transition-state theory on optB88-vdW//r2SCAN+rVV10 predicts that the reaction [C3H7O]* + HfCp(NMe2)3 → NMe2* + [C3H7O]Hf(C5H5)(NMe2)2 (HfCp(NMe2)3 = (cyclopentadienyl)tris(dimethylamido)hafnium) at a full inhibitor layer of isopropanol (bound by iPrOH → C3H7O* + ½ H2; 3.4 per nm²), less one molecule per cell, on bare Cu(111) surface (1.48 nm² cell, gas at 10 Pa) (remark: not checked against measurements; a lower path may exist; with estimated vibrations) has an Arrhenius activation energy of the reaction from the adsorbed state at 250 °C of 1.68 eV, a log10 of the first-order rate constant for reaction of the adsorbed species, in s⁻¹, at 250 °C of -6.4, a log10 of the backward rate constant (s⁻¹) at 250 °C of -1.8 and a log10 γ (γ = reaction probability per collision) at 250 °C of -14.2.
transition-state theory on r2SCAN+rVV10 gives the reaction Mo(CO)6 → MoC6O6* (in which its C bonds to the surface's O) on aminated monoclinic HfO2(001), with 3.8 bridging NH2 and 3.8 bridging OH per nm² (1.06 nm² cell, gas at 10 Pa) (remark: this method missed its lab check on sticking probabilities; the slab has a lower form; with estimated vibrations) a log10 of the attempt frequency for reaction from the adsorbed state in s⁻¹ at 250 °C of 11.6 and a log10 of the first-order rate constant for reaction of the adsorbed species, in s⁻¹, at 250 °C of 6.7.
optB88-vdW//r2SCAN+rVV10 predicts that WF6 adsorbed on a full inhibitor layer of aniline (bound by aniline → C6H6N* + ½ H2; 2.7 per nm²), less one molecule per cell, on bare W(110) surface (1.48 nm² cell) (remark: not checked against measurements) has an energy change on adsorption of the intact molecule (negative if bound) of -3.04 eV.
transition-state theory on rev-vdW-DF2//r2SCAN+rVV10 predicts that the reaction [C4H9S]* + CoCp2 → C5H5* + [C4H9S]Co(C5H5) (CoCp2 = bis(cyclopentadienyl)cobalt) at a full inhibitor layer of butanethiol (bound by BuSH → C4H9S* + ½ H2; 5.7 per nm²), less one molecule per cell, on bare Ru(0001) surface (1.57 nm² cell, gas at 10 Pa) (remark: not checked against measurements; from a constrained structure, not a true saddle; the separated products may be too high; the true top may be higher; with estimated vibrations) has a common logarithm of the net per-site reaction rate in s⁻¹ at 150 °C, competition from other reactions ignored of -18.7, a common logarithm of the net per-site reaction rate in s⁻¹ at 250 °C, competition from other reactions ignored of -15.3 and a common logarithm of the net per-site reaction rate in s⁻¹ at 350 °C, competition from other reactions ignored of -12.9.